amorphous Si3N4 with 4.3 NH2 and 4.3 NH per nm², reaction N-H* + SiH3(NSi2H6) → N-SiH2(NSi2H6)* + H2, 1.16 nm² cell / optB88-vdW//r2SCAN+rVV10 (remark: not checked against measurements; its edge-sharing tetrahedra may be unusually reactive; one patch of a glass that a learned potential made; the slab has a lower form) / ΔE_rxn (separated reactants → adsorbed products): -1.18 eV / reaction energy including product desorption, relative to the separated reactants: -1.07 eV / desorption energy of the gaseous by-product: 0.11 eV